Calculated properties

## interstitially incorporated Ir in amorphous TaB2, relaxed from the largest voids, mean over sites
r²SCAN results
remark: a learned potential made the glass
Bader charge of Ir (at the easiest hop's saddle): -0.91 e
Bader volume of Ir (at the easiest hop's saddle): 17.8 Å³
magnetic moment of Ir (at the easiest hop's saddle): 0.0 μB
distance from Ir to its nearest atom (at the easiest hop's saddle): 2.09 Å

## amorphous TiO2 with 4.1 OH per nm², reaction O-[C6H11]* + Ru(EtCp)2 → O-Ru(EtCp)* + [C6H11]EtCp (Ru(EtCp)2 = bis(ethylcyclopentadienyl)ruthenium) at a full inhibitor layer of 3-hexyne (bound by hexyne + H* → C6H11*; 2.7 per nm²), 1.46 nm² cell
rev-vdW-DF2//r2SCAN+rVV10 results
remark: not checked against measurements; one patch of a glass that a learned potential made; the separated products may be too high
reaction energy (from the separated reactants to the separated products): 1.87 eV

## the aqueous cleavage of the Si-Si bond of SiH2(OH)-SiF3 (a cluster model of silicon) by HF2⁻, 3 further explicit waters, etchant at 1 mol/L, associative path
ωB97M-V/SMD//B3LYP-D4 results
remark: this method missed its lab check
Gibbs energy of the third intermediate relative to the separated reactants (with the bond broken and a new group on the center, 25 °C): -8.4 kJ/mol
Gibbs energy of the product complex relative to the separated reactants (25 °C): -123.7 kJ/mol

## S substituting for Si at the coincidence interface of tetragonal MoSi2(110) with two sheets of graphene, one solute atom per 0.71 nm², matched at 4:13 surface cells, rotated by 13.9°, graphene strained by 2.1% and 1.8%
RPBE+D4 results
remark: not checked against measurements; an idealized interface, with no sites tried inside the graphene; the solute relaxes over 1 Å off that site
segregation energy from a substitutional site in bulk MoSi2 (negative if bound) (most stable site): -1.49 eV

## cubic ordered InAs0.25P0.75 [P-43m], Mg interstitial defect (Mg(i)), an ordered alloy, in the growth that favours it most, with chemical potentials relative to the elements of -0.88 eV for Mg
r2SCAN+rVV10 with HSE06 band edges results
remark: a lower state may be missing; not checked against measurements
formation energy with Fermi level at valence band top (charge +2): -0.31 eV
formation energy with Fermi level in mid gap: 0.83 eV

## Pd 3-atom cluster supported on TiN(111) with a complete NH layer occupying the next layer of N sites, unreacted with the surface
GGA-PBEsol results
remark: the same calculation in r2SCAN+rVV10 missed its lab check; a lower flat form between the capping groups may have been missed; an idealized termination
energy of the heaped or upright form less the flat-lying form: -0.43 eV

## amorphous indium gallium zinc oxide with an atomic ratio of In:Ga:Zn = 1:1:2, O atom (bonded to 1 In and 3 Zn; 3.96 Å from the defect) at interstitial H (charge -1; as a hydroxyl; nearest metals Ga at 2.5 Å, In at 2.7 Å, Ga at 2.8 Å, In at 3.0 Å and Zn at 3.1 Å)
r²SCAN results
remark: not checked against measurements; a learned potential made the glass; the structure isn't a minimum in HSE06; metals trap two of the electrons, and in HSE06 such forms are almost never as stable as charge +1; includes a lasting rearrangement of the glass; without the cell's charged background, about 0.2 eV higher per unit of positive charge; with the core hole its sign may differ
initial-state O 1s binding-energy shift (relative to its element's mean in the defect-free film): 0.29 eV
initial-state O 1s binding-energy shift (relative to the same atom without the defect): -0.06 eV

## indium gallium oxide (amorphous, 1 In per 2 Ga), O atom (bonded to 3 Ga at 1.84 to 2.03 Å), defect-free, quenched sample 1
r²SCAN results
remark: such values missed their lab check; a learned potential made the glass
quadrupole coupling C_Q of ¹⁷O: 6.11 MHz
field-gradient asymmetry η: 0.32

## Si3Ge (P-4m2) with As on 3.12% of the Ge sites (3.8×10²⁰ cm⁻³), ordered alloy, periodic array of neutral dopants, at the undoped r2SCAN lattice, no spin-orbit coupling
LAK on r2SCAN geometries results
remark: not checked against measurements
Fermi level above the conduction band edge (undoped host with as many electrons in rigid bands): 0.268 eV
density of states at the Fermi level (undoped host with as many electrons in rigid bands): 3.2e+21 per eV per cm³

## Al(Me-amd)I2* → Al(Me-amd)I* + I* on the Al/Co-terminated CoAl(110) surface, Me-amd: N,N'-dimethylacetamidinate
harmonic transition-state theory on rev-vdW-DF2 results
remark: this method missed its lab check on barriers
log10 of the reaction probability per collision from the gas (300 °C): 0.0

## amorphous Ga-Zn oxide (Ga:Zn = 5:1), O atom (neighbours Ga at 1.86 Å (which has 4 O), Ga at 1.87 Å (5 O), Ga at 1.87 Å (5 O)), defect-free, quenched sample 1
r2SCAN ΔSCF results
remark: not checked against measurements; a learned potential made the glass
core-level O 1s binding-energy shift (relative to its element's mean in the defect-free film): 0.61 eV

## Sr2TiO4 member of the Ruddlesden-Popper homologous series, (001) film clamped to the lattice of SrRuO3, space group I4/mmm, the ideal Ruddlesden-Popper cell's axes a ≤ b
DFT-LDA results
remark: not checked against measurements
lattice constant a: 3.864 Å
lattice constant b: 3.864 Å
lattice constant c: 12.316 Å
volume per formula unit: 91.95 Å³
mean bond angle at the anions that join octahedra: 180.0 degrees